DFT results

Formula  Theory  Remark  Thermochemical threshold at 0 K [eV]
the gas-phase ion-pair formation e⁻ + Hf(iPr)Cl3 → Hf(iPr)Cl2⁺ (rearranged) + Cl⁻ + e⁻  r²SCAN-D4//ωB97X-D3(BJ)  not checked against measurements  8.44